Calculated properties

With PBE, we obtain for TaSi7C8 (space group R3m) (+2.4% uniaxial strain along [0001], other dimensions held) (remark: doubtful: the average over energy may be far from the value at the Fermi level itself, and can even change the other way) a density of states within about 0.4 eV of the Fermi energy of 0.150 states/eV per atom.
With LDA, we obtain for ScRh$_3$Co$_3$P$_4$ (space group Pm) (-1.2% uniaxial strain along [010]) a density of states within about 0.4 eV of the Fermi energy of 0.589 states/eV per atom.
With r2SCAN, we obtain for Cu$_2$CoAl (space group P$\bar{3}$m1) (+1.5% uniaxial strain along [0001]) a density of states within about 0.4 eV of the Fermi energy of 0.455 states/eV per atom, a largest single-site spin moment (m$_{max}$) of 1.998 Bohr magnetons, an E(ε) − E(0) of 2.159 meV per atom and a uniaxial normal stress (compression negative) of 3.890 GPa.
Calculations on TaNbMo$_2$S$_8$ (space group Imm2) (+2% biaxial strain in the (010) plane) with r2SCAN (remark: doubtful) yield a density of states within about 0.4 eV of the Fermi energy of 0.335 states/eV per atom.
With SCAN, we obtain for Cd$_3$BiSb (space group Cmme) a density of states within about 0.4 eV of the Fermi energy of 0.377 states/eV per atom.
Calculations on TaHf2C2Si (space group P3m1) (on the lattice of TaTi2C2Si) with rev-vdW-DF2 yield a density of states within about 0.4 eV of the Fermi energy of 0.284 states/eV per atom.
With r2SCAN+D3(BJ), we obtain for NbW2MoS8 (space group Pmm2) a density of states within about 0.4 eV of the Fermi energy of 0.223 states/eV per atom.
Calculations on Cu$_3$S$_2$Se (space group P$\bar{6}$m2) (-4.5% biaxial strain in the (0001) plane) with PBEsol yield a density of states within about 0.4 eV of the Fermi energy of 0.260 states/eV per atom, an E(ε) − E(0) of 54.89 meV per atom and an average in-plane stress (tensile positive) of -11.96 GPa.
Calculations on FeSb (space group P63/mmc) (spins ferromagnetic) with BLYP yield a density of states within about 0.4 eV of the Fermi energy of 1.232 states/eV per atom, a DOS spin polarization near E$_F$ of -51.11 % and a largest single-site spin moment (m$_{max}$) of 2.092 Bohr magnetons.
Calculations on In3Cu5O4 (space group Cm) (at 1.5 GPa) with PBE (remark: doubtful) yield a density of states within about 0.4 eV of the Fermi energy of 0.197 states/eV per atom.
Calculations on Mo$_6$CaS$_8$ (space group R$\bar{3}$) (-0.8% uniaxial strain along [0001]) with rev-vdW-DF2 (remark: doubtful) yield a density of states within about 0.4 eV of the Fermi energy of 0.454 states/eV per atom.
Calculations on MnFe$_4$Ni$_{11}$ (space group Cm) (+1.2% biaxial strain in the (010) plane) with PBE yield a density of states within about 0.4 eV of the Fermi energy of 1.006 states/eV per atom, a DOS spin polarization near E$_F$ of -47.89 %, a largest single-site spin moment (m$_{max}$) of 3.087 Bohr magnetons, an E(ε) − E(0) of 2.083 meV per atom and an average in-plane stress (tensile positive) of 2.328 GPa.
With PBE, we obtain for In$_2$TeP (space group P4mm) (at 1 GPa) a density of states within about 0.4 eV of the Fermi energy of 0.192 states/eV per atom.
Calculations on Ni2GeSi (space group P21/m) with PBEsol yield a density of states within about 0.4 eV of the Fermi energy of 0.285 states/eV per atom.
Calculations on Ti$_2$Te$_3$ (space group P$\bar{3}$1c) with r2SCAN yield a density of states within about 0.4 eV of the Fermi energy of 0.651 states/eV per atom.
With PBE, we obtain for Mo₃ReS₈ (space group P6̄m2) (ε_biax = +3% in the (0001) plane) (remark: doubtful) a density of states within about 0.4 eV of the Fermi energy of 0.253 states/eV per atom and a DOS spin polarization near E$_F$ of 19.56 %.
Calculations on Hf2ZrNbSe8 (space group P-3m1) (on the lattice of Hf2ZrNbS8) with rev-vdW-DF2 yield a density of states within about 0.4 eV of the Fermi energy of 0.297 states/eV per atom.
Calculations on Si$_8$C$_5$Ge$_3$ (space group Pm) with PBEsol yield a density of states within about 0.4 eV of the Fermi energy of 0.193 states/eV per atom.
Calculations on Fe$_3$Sn (space group Fm$\bar{3}$m) (spins ferromagnetic) with PBE yield a density of states within about 0.4 eV of the Fermi energy of 0.922 states/eV per atom, a DOS spin polarization near E$_F$ of -45.09 % and a largest single-site spin moment (m$_{max}$) of 2.594 Bohr magnetons. When Fe3Sn (D0_19, P63/mmc) is measured, the ordered moment is 2.27 μB (for Fe, 77 K).
With rev-vdW-DF2, we obtain for CdPb$_3$Cu$_2$O$_6$ (space group P4mm) (on the lattice of CdSn3Cu2O6) a density of states within about 0.4 eV of the Fermi energy of 0.241 states/eV per atom and a DOS spin polarization near E$_F$ of -2.67 %.
With RPBE, we obtain for MoSn3S8 (space group R-3m) (-3.6% biaxial strain in the (11-20) plane) (remark: doubtful: the run may have ended in a false, metastable or unconverged electronic or spin state) a density of states within about 0.4 eV of the Fermi energy of 0.466 states/eV per atom and a largest single-site spin moment (m$_{max}$) of 0.000 Bohr magnetons.
Calculations on Hf$_6$C$_5$ (space group C2/m) (+1.6% biaxial strain in the (001) plane) with AM05 yield a density of states within about 0.4 eV of the Fermi energy of 0.237 states/eV per atom.
With PBE+D3(BJ), we obtain for VSn$_3$S$_8$ (space group P2/m) (-0.8% uniaxial strain along [010]) a density of states within about 0.4 eV of the Fermi energy of 0.316 states/eV per atom, a DOS spin polarization near E$_F$ of 47.80 %, a largest single-site spin moment (m$_{max}$) of 0.736 Bohr magnetons, an E(ε) − E(0) of 0.474 meV per atom and a uniaxial normal stress (compression negative) of -0.925 GPa.
With PBEsol, we obtain for MnP-type PdSi (space group Pnma) a density of states within about 0.4 eV of the Fermi energy of 0.275 states/eV per atom.
With PBEsol, we obtain for FeSn2 (space group Fmmm) (+1% uniaxial strain along [001]) a density of states within about 0.4 eV of the Fermi energy of 0.536 states/eV per atom, a largest single-site spin moment (m$_{max}$) of 1.684 Bohr magnetons, an E(ε) − E(0) of 1.047 meV per atom and a uniaxial normal stress (compression negative) of 1.835 GPa. In the lab, unstrained FeSn2 (C16 (CuAl2 type), I4/mcm) shows an ordered moment of 1.64 μB (for Fe, 5 K).
Calculations on Mo$_6$NiSe$_8$ (space group R$\bar{3}$) with PBE yield a density of states within about 0.4 eV of the Fermi energy of 0.692 states/eV per atom, a DOS spin polarization near E$_F$ of -13.75 % and a largest single-site spin moment (m$_{max}$) of 0.429 Bohr magnetons.
With optB88-vdW+U, we obtain for spinel Ni$_3$O$_4$ (remark: doubtful: the average over energy may be far from the value at the Fermi level itself, and can even change the other way) a density of states within about 0.4 eV of the Fermi energy of 0.544 states/eV per atom.
With LDA, we obtain for Fe3CoNi8 (space group P2/m) (+3% biaxial strain in the (010) plane, other dimensions held) a density of states within about 0.4 eV of the Fermi energy of 0.901 states/eV per atom, a DOS spin polarization near E$_F$ of -52.01 %, a largest single-site spin moment (m$_{max}$) of 2.779 Bohr magnetons, an E(ε) − E(0) of 28.72 meV per atom and an average in-plane stress (tensile positive) of 13.85 GPa.
Calculations on GeFeH$_2$ (space group Cmmm) with PBEsol yield a density of states within about 0.4 eV of the Fermi energy of 0.546 states/eV per atom and a largest single-site spin moment (m$_{max}$) of 1.853 Bohr magnetons.
With PBE, we obtain for CoNiSi$_4$ (space group C2/m) (+1.5% biaxial strain in the (001) plane) a density of states within about 0.4 eV of the Fermi energy of 0.195 states/eV per atom.
With WC, we obtain for NiAs-type CrSb (space group P63/mmc) (no spin) a density of states within about 0.4 eV of the Fermi energy of 1.225 states/eV per atom.
Calculations on Zr$_4$Co$_7$Ge$_6$ (space group Im$\bar{3}$m) (+3% uniaxial strain along [001]) with LDA yield a density of states within about 0.4 eV of the Fermi energy of 0.561 states/eV per atom.